Calculated properties

Formula; Space group; System; Theory; Remark; Result
TiN; #194; -; SCAN+rVV10; -; "mean density of states in a window of roughly ±0.4 eV centred on EF 0.423 states/eV per atom; ΔE relative to the WC-type structure -105.7 meV per atom"
FeHfBC; #129; biaxial ε∥ = +1.5%, (001) plane; PBEsol+DMFT; not the ground state; "long-time d-shell moment in the paramagnet (maximum over sites) 0.822 Bohr magnetons; largest instantaneous d-shell magnetic moment 1.888 Bohr magnetons; mass enhancement factor 2.066"
BiSrSbB2O7; #146; -; TASK; -; direction-averaged hole mass mh (harmonic mean) 1.680 m₀
Cu5Mn; #38; -; PET-OMat-S (machine-learned potential); not the ground state; atomic volume 12.1 Å³ per atom
Ir4HgGa3; P4/mmm; -; DFT-LDA; -; mean density of states in a window of roughly ±0.2 eV centred on EF 0.415 states/eV per atom
WTiK2N4; #82; -; DFT (r2SCAN); -; B0 62 GPa
CsTlCu2F4; I222; -; PET-MAD-S 1.6+D3(BJ) (machine-learned potential); without LO-TO splitting; highest phonon wavenumber at q = 0 (without LO–TO splitting) 573 1/cm
Ga3ZnIr4; #166; -; PET-OMat-S (machine-learned potential); -; softest optical mode frequency at q = 0 (negative if unstable) 90.89 1/cm
AgLa2N2O; #12; -; DFT (PBEsol); -; ΔHf -1.34 eV atom⁻¹
Ru7V6; #166; uniaxial strain ∥ [0001]: +0.75%; DFT (r2SCAN); -; "lattice parameter along the a axis 4.750 Å; unit-cell edge length c 26.84 Å; mass density 9.626 g/cc; average nearest-neighbor distance ⟨dNN⟩ 2.490 Å; minimum first-shell distance around Ru 2.383 Å; longest Ru–X distance (X = first-shell neighbor) 2.993 Å"
Sc8AsPS4; #38; -; DFT (r2SCAN); -; ΔHf -1.69 eV atom⁻¹
CoLa2PbSrTe2O12; #146; -; r²SCAN+rVV10; -; effective mass of electrons 3.78 m₀